Computed values

With harmonic transition-state theory on rev-vdW-DF2, we obtain for the reaction Ru(cymene)(chd)* → Ru(cyclo[C(CH(CH3)2)CHCHC(CH2)CHCH])(chd)* + H* on Ru(0001) precovered with 7.5 O per nm² (1.59 nm² cell, chd: 1,3-cyclohexadiene, cymene: p-cymene) (remark: this method missed its lab check on clean surfaces' barriers; includes a transfer of charge that depends on the cell, and is probably overstated; may be too fast, as any rise to the separated fragments isn't counted) a log10 of the rate constant of the forward reaction in s⁻¹ at 200 °C of 7.6, a log10 of the rate constant of the forward reaction in s⁻¹ at 300 °C of 8.4 and a log10 of the rate constant of the forward reaction in s⁻¹ at 400 °C of 9.0.

With harmonic transition-state theory on r2SCAN+rVV10//rev-vdW-DF2, we obtain for the reaction Ir(CH2CHCHCH2)(Cp)* → Ir(Cp)* + CH2CHCHCH2* on Ir(211) precovered with 5.5 H per nm² (1.82 nm² cell) (remark: the same calculation in rev-vdW-DF2 missed its lab check on clean surfaces' barriers; may be too fast, as any rise to the separated fragments isn't counted) a log10 of the rate constant of the forward reaction in s⁻¹ at 200 °C of 12.1, a log10 of the rate constant of the forward reaction in s⁻¹ at 300 °C of 12.3, a log10 of the rate constant of the forward reaction in s⁻¹ at 400 °C of 12.4 and a log10(reaction probability per collision from the gas) at 300 °C, site blocking by the layer ignored of 0.0.